| Crystal | Case | Functional | Remark | Et − Ev (+1/0), a-In2O3 [eV] |
|---|---|---|---|---|
| Al_In-F complex near the a-HfO2/a-In2O3 interface | 0.3 Å deep in a-In2O3, measured from interface 1 | HISS | one site in one model; the glass itself may hold the carrier; the passivant doesn't stay bonded at the defect; includes a wider rearrangement of the stack; involves a charge at which the stack's own anions bond to each other; its depth differs with its charge; the same calculation in HSE06 missed its lab check | 0.95 |